First-principles data

MoMnPt₆ in P4/mmm, No. 123 / r2SCAN / states at the Fermi level: 0.54 per eV per atom
Mo₃Se₄ in R3̄, No. 148 / r2SCAN / states at the Fermi level: 0.50 per eV per atom
ZrTaZn₆ in P4/mmm, No. 123 / r2SCAN / states at the Fermi level: 0.46 per eV per atom
SrLaNi₂Ge₄ in Amm2, No. 38 / r2SCAN / states at the Fermi level: 0.43 per eV per atom